Computed values

At the PBEsol on HSE06 geometries level, a Hg-for-Zr substitution in monoclinic ZrO₂ (#14) (-1 charge state, S = 1/2, symmetry close to C1) (remark: this charge is never the stable one) shows a net spin on all the Hg atoms of 0.20 electrons, a net spin on all the O atoms of 0.80 electrons and a net spin on all the Zr atoms of 0.00 electrons.